Calculated properties

diffusion of S along the Σ9 (114)[1-10] symmetric tilt grain boundary of fcc Rh by RPBE (remark: the same calculation in r2SCAN missed its lab check) => activation energy for diffusion along [1-10] (including any defect formation energy) 0.92 eV, activation energy for diffusion along [22-1] (including any defect formation energy) 2.01 eV, activation energy in the easiest direction minus the bulk value -1.15 eV, ΔQ + E_seg for the direction of lowest activation energy, with ΔQ = Qgb − Q_bulk -2.02 eV